formula  symmetry  case  method  out-of-plane strain ε⊥ for the (0001) orientation [%]
trigonal NiZn5O6  P3m1, trigonal  biaxial ε∥ = +2%, (0001) plane  DFT (PBEsol)  -2.426
hexagonal SiO2  P6222, hexagonal  biaxial ε∥ = +1.5%, (0001) plane  DFT (PBEsol)  -1.826
rhombohedral InBP2  R3m, rhombohedral  biaxial ε∥ = +1.2%, (0001) plane  DFT (PBE)  -0.491
rhombohedral Zr2Ti2VN5  R-3m, rhombohedral  biaxial ε∥ = -0.8%, (0001) plane  DFT (PBEsol)  0.684
trigonal Ge2SbGaTe5  P3m1, trigonal  biaxial ε∥ = +3%, (0001) plane  rev-vdW-DF2  -3.724
rhombohedral ordered W0.5Mo0.5S2  R3m, rhombohedral  biaxial ε∥ = +3%, (0001) plane  PBE+D3(BJ)  -1.479
Cu3S2Se  P-6m2  -1.5% biaxial strain in the (0001) plane  DFT (PBEsol)  0.754
rhombohedral ZrTi4V2N7  R3m, rhombohedral  biaxial ε∥ = -1%, (0001) plane  DFT (PBE)  0.751
hexagonal WS2  P63/mmc, hexagonal  biaxial ε∥ = -1.5%, (0001) plane  PBE+D3(BJ)  0.488
rhombohedral ordered In0.4Ga0.6As  R3m, rhombohedral  biaxial ε∥ = +1%, (0001) plane  DFT (PBE)  -0.469
trigonal MnSnN2  P3m1, trigonal  biaxial ε∥ = -0.75%, (0001) plane  rev-vdW-DF2  0.186
InGaSSe  P3m1  +3% biaxial strain in the (0001) plane  PBE+D3(BJ)  -1.857
rhombohedral LaSb5O12  R-3m, rhombohedral  biaxial ε∥ = -1.2%, (0001) plane  DFT (PBEsol)  0.849
trigonal ZrSnO4  P-3m1, trigonal  biaxial ε∥ = +0.75%, (0001) plane  PBE+D3(BJ)  -0.482
rhombohedral Sc2AlGaO6  R3, rhombohedral  biaxial ε∥ = +2.4%, (0001) plane  DFT (PBEsol)  -1.981
MgCd2O3  P-3m1  -2% biaxial strain in the (0001) plane  DFT (PBE)  1.544
CdI2-type SnSe2  -  biaxial ε∥ = -1%, (0001) plane  PBE+D3(BJ)  1.101
rhombohedral ordered NaCl0.8Br0.2  R-3m, rhombohedral  biaxial ε∥ = -2.4%, (0001) plane  DFT (PBEsol)  2.100
rhombohedral ordered Sc0.6In0.4N  R-3m, rhombohedral  biaxial ε∥ = +0.8%, (0001) plane  DFT (PBEsol)  -0.415
rhombohedral ScNbPS2  R3m, rhombohedral  biaxial ε∥ = -1.5%, (0001) plane  PBE+D3(BJ)  0.913
Fe2ScIn3S8  R-3m  +0.75% biaxial strain in the (0001) plane  DFT (PBE)  -0.638
hexagonal AuCuSn2  P-6m2, hexagonal  biaxial ε∥ = -0.8%, (0001) plane  DFT (PBE)  0.618
CdI2-type MgBr2  P-3m1, trigonal  biaxial ε∥ = +0.5%, (0001) plane  PBE+D3(BJ)  -0.279
trigonal Ru2PtAg  P3m1, trigonal  biaxial ε∥ = +3%, (0001) plane  r2SCAN meta-GGA  -2.212